Simulation summary

An In atom (bonded to 5 O; 3.13 Å from the defect) at an O vacancy holding one H (charge +1; as H on metal; the missing O was bonded to 3 In; nearest metals In at 2.0 Å, In at 2.1 Å, In at 2.3 Å, Zn at 3.1 Å and In at 3.1 Å) in amorphous InGaZnO4 was studied in HSE06 on r²SCAN geometries (remark: such values missed their lab check, which had only other elements; a learned potential made the glass), where its quadrupole coupling constant C_Q of ¹¹⁵In equals 212 MHz.